Simulation summary

r2SCAN run on hexagonal ScNi5 (space group P6/mmm) finished: E_f = -0.3 eV/atom
r2SCAN+U run on monoclinic MnVO4 (space group P21/c) finished: E_f = -2.2 eV/atom
r2SCAN run on cubic ZrCoNi4 (space group F-43m) finished: E_f = -0.3 eV/atom
HSE06 run on Cs3LuAl2O6 (space group Fdd2) finished: E_f = -2.6 eV/atom
r2SCAN run on cubic Hf2TiN4 (space group Fd-3m) finished: E_f = -1.7 eV/atom
PBE run on MgP2O5F2 (space group Fdd2) finished: E_f = -2.5 eV/atom
r2SCAN+U run on orthorhombic Ni15O16 (space group Cmmm) finished: E_f = -1.2 eV/atom
r2SCAN run on Ba2ScPaO6 (space group C2/m) finished: E_f = -3.6 eV/atom
r2SCAN run on rhombohedral NaMnCl3 (space group R-3) finished: E_f = -1.8 eV/atom [experiment: formation enthalpy -214.5 kcal/mol (298 K, solution calorimetry)]
r2SCAN+U+rVV10 run on K2MnAuF8 (space group C2/m) finished: E_f = -2.4 eV/atom
r2SCAN run on cubic ZrRu2Be (space group Fm-3m) finished: E_f = -0.3 eV/atom
PBE run on orthorhombic LiTi5Sn3 (space group Cmcm) finished: E_f = -0.3 eV/atom
r2SCAN run on tetragonal Co4Ni (space group P4/mmm) finished: E_f = 0.0 eV/atom
PBE run on orthorhombic Zr2TiSi6 (space group Cmcm) finished: E_f = -0.6 eV/atom
r2SCAN run on AlTiTaO6 (space group P42nm) finished: E_f = -3.2 eV/atom
r2SCAN run on cubic LiLuPtAl (space group F-43m) finished: E_f = -0.9 eV/atom
r2SCAN run on tetragonal LaAuGa (space group I41md) finished: E_f = -0.8 eV/atom
PBE+U run on monoclinic Ba2CoSbO6 (space group C2/c) finished: E_f = -2.2 eV/atom
r2SCAN+D4 run on triclinic (SeS7)2(I2) (space group P-1) finished: E_f = 0.0 eV/atom
r2SCAN+rVV10 run on Be4OF6 (space group P6mm) finished: E_f = -3.4 eV/atom
r2SCAN run on CuP2O6 (space group C2) finished: E_f = -1.9 eV/atom
r2SCAN+rVV10 run on trigonal BaPbBr4 (space group P321) finished: E_f = -1.8 eV/atom
r2SCAN run on Li3Rh3In2 (space group I-42d), no spin finished: E_f = -0.4 eV/atom
r2SCAN+rVV10 run on Ti2Br3F3 (space group Amm2) finished: E_f = -2.5 eV/atom